Computed values

r2SCAN meta-GGA predicts that BaPdGa6 in P4/mmm (-1% biaxial strain in the (001) plane) has a volume of 20.0 Å³ per atom.
DFT (PBEsol) predicts that HgSnGePAs in Pm has a formation energy of 0.01 eV per atom.
WC gives In2Al2NSb3 in Pmm2, orthorhombic a theoretical band gap of 0.00 eV.
r2SCAN meta-GGA gives Pd8Sn2Bi in C2/m, monoclinic (-1.6% [100] uniaxial strain) a density of states within about 0.4 eV of the Fermi level of 0.426 states/eV per atom, an energy relative to the unstrained cell of 1.153 meV/atom and a uniaxial stress, positive in tension of -1.219 GPa.
HSE06 hybrid DFT predicts that Sr2HfSe4 in I4/mmm, tetragonal (constrained to the Ba2HfSe4 lattice) has a mean distance to the nearest neighbour of 2.773 Å and a mean distance from the Sr site to its 9 nearest neighbours of 3.519 Å.
HSE06 hybrid DFT gives InMnGaCl6 in P312, trigonal (↑↓↑↓ spin stacking of (10-10) planes) a largest spin moment on one atom of 4.549 μB.
r2SCAN meta-GGA predicts that Cd3ZnSe3Te in Pm, monoclinic has a lattice constant a of 7.078 Å, a lattice constant b of 4.337 Å, a lattice constant c of 7.493 Å, a density of 5.539 g/cm³, a mean distance to the nearest neighbour of 2.580 Å and a β of the conventional cell of 90.32 °.
HSE06 hybrid DFT gives LaBiO4 in C2/c, monoclinic (-1% [010] uniaxial strain) a longest distance from Bi to its first shell of neighbours of 2.325 Å and a mean transverse strain of 0.260 %.
vdW-DF-C09 gives C3BrN in P21/m, monoclinic a hole mass (harmonic mean over directions) of 1.163 m_e.
DFT (PBEsol) predicts that Ra2SrAl2As4 in C2/m has a density of 5.784 g/cm³, a mean distance to the nearest neighbour of 2.731 Å, a lattice constant a of 16.32 Å, a lattice constant b of 4.210 Å, a lattice constant c of 7.960 Å and a β of the conventional cell of 110.4 °.
r2SCAN meta-GGA gives MgIn2 in I4/mmm, tetragonal a density of 5.891 g/cm³, a mean distance to the nearest neighbour of 3.151 Å, a lattice constant a of 3.290 Å, a lattice constant c of 13.23 Å and a mean distance from the In site to its 14 nearest neighbours of 3.412 Å.
HISS gives CrAl in Fd-3m a volume of 15.4 Å³ per atom.
r2SCAN meta-GGA predicts that Ag2CoSnS4 in I-4 (+1% biaxial strain in the (001) plane) has a largest spin moment on one atom of 2.356 μB, an energy relative to the unstrained cell of 0.692 meV/atom and a mean in-plane stress, positive in tension of 0.491 GPa.
DFT-LDA predicts that cubic Mn3Ga in Fm-3m, cubic (+3% biaxial strain parallel to (111), zero out-of-plane strain) has a magnetic moment of 0.02 μB per atom. When Mn3Ga (cubic D0_3, Fm-3m) is measured, the saturation moment per atom is 0.133 μB (film, 300 K, on V-buffered MgO, possible atomic disorder).
mBEEF gives NbSn4S8Se2 in P3m1, trigonal (remark: doubtful: it includes the strain energy of another functional's geometry) a formation energy of -0.48 eV per atom.
PBEsol+SOC predicts that Cr2InC in P63/mmc has a theoretical band gap of 0.00 eV.
MACE-MPA-0 (machine-learned potential) predicts that Pd3RuTe6 in Cm has a shear modulus (Hill average) of 12.95 GPa, a Young's modulus (Hill average) of 35.12 GPa, a Poisson's ratio (Hill average) of 0.356, a longitudinal speed of sound in a polycrystal of 2.704 km/s, a transverse speed of sound in a polycrystal of 1.280 km/s and an elastic Debye temperature of 146.8 K.
r2SCAN meta-GGA predicts that Pb7SSe4Te2 in R-3m (+1.6% uniaxial strain along [11-20], other dimensions held) (remark: doubtful) has an electron effective mass of 0.16 electron masses.
r2SCAN meta-GGA gives Co3Ag4Cu in P2/m, monoclinic a formation energy of 0.37 eV per atom.
DFT (PBEsol) predicts that RbBe4As3 in P4/mmm has a hole mass (harmonic mean over directions) of 0.247 m_e, a shear modulus (Hill average) of 33.54 GPa, a Young's modulus (Hill average) of 81.75 GPa, an elastic constant C11 of 137.1 GPa and an elastic constant C12 of 6.74 GPa.
MACE-MPA-0 (machine-learned potential) predicts that YPtSiGe in Cm, monoclinic has a transverse speed of sound in a polycrystal of 1.966 km/s and an elastic Debye temperature of 246.1 K.
DFT (PBEsol) gives EuNiSnGe2 in I4mm, tetragonal (constrained to the CaNiSnGe2 lattice) a magnetic moment of 1.36 μB per atom.
DFT (PBEsol) predicts that ThSnS3 in P21/m, monoclinic has a lowest optical phonon at the zone centre (negative if imaginary) of 43.60 cm⁻¹.
DFT (PBEsol) gives Ca5P8 in C2/m (+1% biaxial strain in the (001) plane) a hole mass (harmonic mean over directions) of 0.590 m_e, an energy relative to the unstrained cell of 1.514 meV/atom and a mean in-plane stress, positive in tension of 1.167 GPa.